DFT results

Compound & Space group & Method & Result \\
\hline
Nd3Pt2 & R-3 & r2SCAN & interband part of Im ε(ω) at a photon energy of 0.5 eV 92; interband part of Im ε(ω) at a photon energy of 0.75 eV 54; interband part of Im ε(ω) at a photon energy of 1 eV 39; interband part of Im ε(ω) at a photon energy of 1.25 eV 31; interband part of Im ε(ω) at a photon energy of 1.5 eV 25; interband part of Im ε(ω) at a photon energy of 2 eV 18 \\
Y8Ga3Se4S & #166 & r2SCAN & interband part of Im ε(ω) at a photon energy of 3 eV 7.1; interband part of Im ε(ω) at a photon energy of 5 eV 6.1 \\
La2Ni3Ga & #69 & r2SCAN & interband part of Im ε(ω) at a photon energy of 0.5 eV 87; interband part of Im ε(ω) at a photon energy of 0.75 eV 50; interband part of Im ε(ω) at a photon energy of 1 eV 34; interband part of Im ε(ω) at a photon energy of 1.25 eV 34; interband part of Im ε(ω) at a photon energy of 1.5 eV 32; interband part of Im ε(ω) at a photon energy of 2 eV 21 \\
hexagonal tantalum disilicide & - & r2SCAN & interband part of Im ε(ω) at a photon energy of 3 eV 23; interband part of Im ε(ω) at a photon energy of 5 eV 19 \\
CaNi4AsP2 & #123 & r2SCAN & interband part of Im ε(ω) at a photon energy of 0.5 eV 41; interband part of Im ε(ω) at a photon energy of 0.75 eV 34; interband part of Im ε(ω) at a photon energy of 1 eV 24; interband part of Im ε(ω) at a photon energy of 1.25 eV 16; interband part of Im ε(ω) at a photon energy of 1.5 eV 13; interband part of Im ε(ω) at a photon energy of 2 eV 9.2 \\
Ba3Pt4Sn4 & #71 & r2SCAN & interband part of Im ε(ω) at a photon energy of 0.5 eV 54; interband part of Im ε(ω) at a photon energy of 0.75 eV 32; interband part of Im ε(ω) at a photon energy of 1 eV 26; interband part of Im ε(ω) at a photon energy of 1.25 eV 28; interband part of Im ε(ω) at a photon energy of 1.5 eV 22; interband part of Im ε(ω) at a photon energy of 2 eV 11 \\
HfZr5Al3 & #193 & r2SCAN & interband part of Im ε(ω) at a photon energy of 0.5 eV 28; interband part of Im ε(ω) at a photon energy of 0.75 eV 19; interband part of Im ε(ω) at a photon energy of 1 eV 26; interband part of Im ε(ω) at a photon energy of 1.25 eV 26; interband part of Im ε(ω) at a photon energy of 1.5 eV 24; interband part of Im ε(ω) at a photon energy of 2 eV 21 \\
ZrPd14Ag & #123 & r2SCAN & interband part of Im ε(ω) at a photon energy of 3 eV 13; interband part of Im ε(ω) at a photon energy of 5 eV 5.7 \\
ScZrRu & #12 & r2SCAN & interband part of Im ε(ω) at a photon energy of 3 eV 18; interband part of Im ε(ω) at a photon energy of 5 eV 8.3 \\
Sc4Ir3Al & P4/mmm & r2SCAN & interband part of Im ε(ω) at a photon energy of 3 eV 9.8; interband part of Im ε(ω) at a photon energy of 5 eV 15 \\
CaNiRuGe2 & #119 & r2SCAN & interband part of Im ε(ω) at a photon energy of 3 eV 13; interband part of Im ε(ω) at a photon energy of 5 eV 6.0 \\
Ta4Sb & I4/m & r2SCAN & interband part of Im ε(ω) at a photon energy of 3 eV 20; interband part of Im ε(ω) at a photon energy of 5 eV 16 \\
LaAuSi & #187 & r2SCAN & interband part of Im ε(ω) at a photon energy of 0.5 eV 15; interband part of Im ε(ω) at a photon energy of 0.75 eV 21; interband part of Im ε(ω) at a photon energy of 1 eV 40; interband part of Im ε(ω) at a photon energy of 1.25 eV 34; interband part of Im ε(ω) at a photon energy of 1.5 eV 19; interband part of Im ε(ω) at a photon energy of 2 eV 8.8 \\
Y6Ni13Al4 & #229 & r2SCAN & interband part of Im ε(ω) at a photon energy of 3 eV 12; interband part of Im ε(ω) at a photon energy of 5 eV 6.1 \\
Ca4PdAu3 & Pmm2 & r2SCAN & interband part of Im ε(ω) at a photon energy of 0.5 eV 38; interband part of Im ε(ω) at a photon energy of 0.75 eV 24; interband part of Im ε(ω) at a photon energy of 1 eV 22; interband part of Im ε(ω) at a photon energy of 1.25 eV 17; interband part of Im ε(ω) at a photon energy of 1.5 eV 13; interband part of Im ε(ω) at a photon energy of 2 eV 12 \\
La2Cu4AuSi3 & #115 & r2SCAN & interband part of Im ε(ω) at a photon energy of 3 eV 12; interband part of Im ε(ω) at a photon energy of 5 eV 8.1 \\
LaYMg6 & P-6m2 & r2SCAN & interband part of Im ε(ω) at a photon energy of 3 eV 8.0; interband part of Im ε(ω) at a photon energy of 5 eV 5.4 \\
C14 Laves phase HoRe2 & - & r2SCAN & interband part of Im ε(ω) at a photon energy of 3 eV 18; interband part of Im ε(ω) at a photon energy of 5 eV 11 \\
Y3Zn3Ga8 & #71 & r2SCAN & interband part of Im ε(ω) at a photon energy of 3 eV 22; interband part of Im ε(ω) at a photon energy of 5 eV 7.0 \\
FeRuRh2 & #123 & r2SCAN & interband part of Im ε(ω) at a photon energy of 3 eV 19; interband part of Im ε(ω) at a photon energy of 5 eV 5.1 \\
Ni2CuB2 & P4/mbm & r2SCAN & interband part of Im ε(ω) at a photon energy of 0.5 eV 45; interband part of Im ε(ω) at a photon energy of 0.75 eV 41; interband part of Im ε(ω) at a photon energy of 1 eV 25; interband part of Im ε(ω) at a photon energy of 1.25 eV 21; interband part of Im ε(ω) at a photon energy of 1.5 eV 15; interband part of Im ε(ω) at a photon energy of 2 eV 14 \\
NbNiRuIr & #47 & r2SCAN & interband part of Im ε(ω) at a photon energy of 3 eV 28; interband part of Im ε(ω) at a photon energy of 5 eV 9.6 \\
RhSb & #62 & r2SCAN & interband part of Im ε(ω) at a photon energy of 0.5 eV 42; interband part of Im ε(ω) at a photon energy of 0.75 eV 22; interband part of Im ε(ω) at a photon energy of 1 eV 14; interband part of Im ε(ω) at a photon energy of 1.25 eV 16; interband part of Im ε(ω) at a photon energy of 1.5 eV 18; interband part of Im ε(ω) at a photon energy of 2 eV 21 \\
Ba3Zn2In & P4/mmm & r2SCAN & interband part of Im ε(ω) at a photon energy of 3 eV 3.6; interband part of Im ε(ω) at a photon energy of 5 eV 3.2 \\
La3SbSe2 & #164 & r2SCAN+rVV10 & interband part of Im ε(ω) at a photon energy of 0.5 eV 33; interband part of Im ε(ω) at a photon energy of 0.75 eV 8.5; interband part of Im ε(ω) at a photon energy of 1 eV 3.6; interband part of Im ε(ω) at a photon energy of 1.25 eV 2.1; interband part of Im ε(ω) at a photon energy of 1.5 eV 2.3; interband part of Im ε(ω) at a photon energy of 2 eV 5.1 \\
Rh4PtGa5 & #123 & r2SCAN & interband part of Im ε(ω) at a photon energy of 0.5 eV 58; interband part of Im ε(ω) at a photon energy of 0.75 eV 39; interband part of Im ε(ω) at a photon energy of 1 eV 25; interband part of Im ε(ω) at a photon energy of 1.25 eV 21; interband part of Im ε(ω) at a photon energy of 1.5 eV 16; interband part of Im ε(ω) at a photon energy of 2 eV 12 \\
NbGaSi & #63 & r2SCAN & interband part of Im ε(ω) at a photon energy of 0.5 eV 13; interband part of Im ε(ω) at a photon energy of 0.75 eV 10; interband part of Im ε(ω) at a photon energy of 1 eV 12; interband part of Im ε(ω) at a photon energy of 1.25 eV 19; interband part of Im ε(ω) at a photon energy of 1.5 eV 19; interband part of Im ε(ω) at a photon energy of 2 eV 20 \\
VNi7 & #225 & r2SCAN & interband part of Im ε(ω) at a photon energy of 3 eV 15; interband part of Im ε(ω) at a photon energy of 5 eV 5.0 \\
V2Ru3Ga & #123 & r2SCAN & interband part of Im ε(ω) at a photon energy of 0.5 eV 28; interband part of Im ε(ω) at a photon energy of 0.75 eV 26; interband part of Im ε(ω) at a photon energy of 1 eV 26; interband part of Im ε(ω) at a photon energy of 1.25 eV 25; interband part of Im ε(ω) at a photon energy of 1.5 eV 29; interband part of Im ε(ω) at a photon energy of 2 eV 44 \\
Zr3NiIr2InGa2 & #38 & r2SCAN & interband part of Im ε(ω) at a photon energy of 3 eV 18; interband part of Im ε(ω) at a photon energy of 5 eV 13 \\
BaAl2Si2 & #164 & r2SCAN & interband part of Im ε(ω) at a photon energy of 3 eV 18; interband part of Im ε(ω) at a photon energy of 5 eV 8.9 \\
Sc2CuZn & P4/mmm & r2SCAN & interband part of Im ε(ω) at a photon energy of 3 eV 9.7; interband part of Im ε(ω) at a photon energy of 5 eV 9.5 \\